DFT results

We ran r2SCAN+rVV10 on the reaction Si-O + CH3OH → Si-OCH3 + H-O of one molecule with one Si-O bond in non-crystalline silicon oxycarbide containing 9 atom % C but no H (simulation cell Si42C10O64) (initial state with the molecule beside one typical 1.66 Å bond, which joins the target Si (neighbors: 3 O, 1 C) to the leaving O (neighbors: 2 Si, bond angle 129°)) (remark: the glass is a bond-switching model) and found that its distance from the attacked Si to the leaving O is 1.65 Å, its distance from the attacked Si to the molecule's O is 4.28 Å, its distance from the molecule's O to the transferred H is 0.97 Å and its distance from the leaving O to the transferred H is 3.49 Å. When the reaction Si-O + H2 → Si-H + H-O of one molecule with one Si-O bond in glassy SiO_x at x = 1.5 (Si44O66 structural model) (at one 1.66 Å bond picked for a low transition state, with the attacked Si bonded to 2 O and 2 Si, and the leaving O to 2 Si at an angle of 147° to the bond, with the molecule beside it, before it reacts) is calculated with r2SCAN+rVV10 (remark: the glass is a bond-switching model), the distance from the attacked Si to the leaving O is 1.66 Å, the distance from the attacked Si to the molecule's attacking H is 3.88 Å, the distance from the molecule's attacking H to the transferred H is 0.75 Å and the distance from the leaving O to the transferred H is 2.64 Å. When the reaction Si-O + HCl → Si-Cl + H-O of one molecule with one Si-O bond in amorphous SiO2 (densified) (transition state for one 1.64 Å Si–O bond chosen for a low TS energy, attacked Si bonded to 4 O, leaving O bonded to 2 Si with a bond angle of 133°) is calculated with r2SCAN+rVV10 (remark: the glass is a bond-switching model; a higher saddle may lie on the way), the distance from the attacked Si to the leaving O is 1.80 Å, the distance from the attacked Si to the molecule's Cl is 2.54 Å, the distance from the molecule's Cl to the transferred H is 1.74 Å and the distance from the leaving O to the transferred H is 1.07 Å. We ran r2SCAN+rVV10 on the reaction Si-O + CH3OH → Si-OCH3 + H-O of one molecule with one Si-O bond in OH-containing amorphous SiO2 (OH/Si molar ratio 1/6, cell composition Si36O75H6) (post-reaction structure for a 1.64 Å scissile bond chosen as representative, where the attacked silicon had 4 O ligands and the leaving oxygen bound 2 Si at 132° to the bond) (remark: the glass is a bond-switching model) and found that its distance from the attacked Si to the leaving O is 2.79 Å, its distance from the attacked Si to the molecule's O is 1.61 Å, its distance from the molecule's O to the transferred H is 2.25 Å and its distance from the leaving O to the transferred H is 0.98 Å. When the reaction Si-O + HCl → Si-Cl + H-O of one molecule with one Si-O bond in Zn2SiO4 in non-crystalline form (product, representative 1.63 Å bond, attacked Si with 4 O neighbours, leaving O with 1 Si + 2 Zn neighbours at 122° and 129° to the bond) is calculated with r2SCAN+rVV10 (remark: a learned potential made the glass; other bonds change too; the molecule falls apart with no barrier), the distance from the attacked Si to the leaving O is 3.13 Å, the distance from the attacked Si to the molecule's Cl is 2.06 Å, the distance from the molecule's Cl to the transferred H is 3.89 Å and the distance from the leaving O to the transferred H is 0.98 Å. We ran r2SCAN+rVV10 on the reaction Si-O + NH3 → Si-NH2 + H-O of one molecule with one Si-O bond in Y2Si2O7 in non-crystalline form (at one 1.61 Å bond picked for a low transition state, with the attacked Si bonded to 4 O, and the leaving O to 1 Si and 2 Y at angles of 120° and 130° to the bond, at the transition state) (remark: a learned potential made the glass; other bonds change too; the attacked bond doesn't fully break; a higher saddle may lie on the way) and found that its distance from the attacked Si to the leaving O is 1.73 Å, its distance from the attacked Si to the molecule's N is 2.29 Å, its distance from the molecule's N to the transferred H is 2.09 Å and its distance from the leaving O to the transferred H is 0.98 Å. We ran r2SCAN+rVV10 on the reaction Si-O + HBr → Si-Br + H-O of one molecule with one Si-O bond in Hf2Si2O5N2 in non-crystalline form (at one 1.6 Å bond picked for a low transition state and for a low product, with the attacked Si bonded to 3 O and 1 N, and the leaving O to 1 Si and 1 Hf at an angle of 137° to the bond, with the molecule beside it, before it reacts) (remark: a learned potential made the glass; other bonds change too) and found that its distance from the attacked Si to the leaving O is 1.60 Å, its distance from the attacked Si to the molecule's Br is 3.16 Å, its distance from the molecule's Br to the transferred H is 1.44 Å and its distance from the leaving O to the transferred H is 2.84 Å. When the reaction Si-O + HF → Si-F + H-O of one molecule with one Si-O bond in La2Si2O7 in non-crystalline form (pre-reaction complex at a representative 1.66 Å Si–O bond, attacked Si coordinated by 4 O, leaving O by 2 Si at 118° to that bond) is calculated with r2SCAN+rVV10 (remark: a learned potential made the glass; other bonds change too), the distance from the attacked Si to the leaving O is 1.68 Å, the distance from the attacked Si to the molecule's F is 2.69 Å, the distance from the molecule's F to the transferred H is 0.99 Å and the distance from the leaving O to the transferred H is 1.46 Å. We ran r2SCAN+rVV10 on the reaction Si-O + HCl → Si-Cl + H-O of one molecule with one Si-O bond in borosilicate glass (Si30B8O72 model, Si:B = 15:4) (at one 1.62 Å bond picked for a low transition state, with the attacked Si bonded to 4 O, and the leaving O to 1 B and 1 Si at an angle of 136° to the bond, at the transition state) (remark: the glass is a bond-switching model) and found that its distance from the attacked Si to the leaving O is 2.19 Å, its distance from the attacked Si to the molecule's Cl is 2.17 Å, its distance from the molecule's Cl to the transferred H is 2.14 Å and its distance from the leaving O to the transferred H is 0.98 Å.